## tetragonal zirconium orthogermanate [I4_1/a, tetragonal], Al substituting for Zr
HSE06 results
transition level above valence band (+3/-1): 1.29 eV
transition level below conduction band (+3/-1): 4.49 eV

## cubic antiperovskite Na3OCl, Se substituting for Cl
r2SCAN with HSE06 band edges results
remark: further charges may be stable
transition level above valence band (0/-1): 1.39 eV
transition level below conduction band (0/-1): 2.20 eV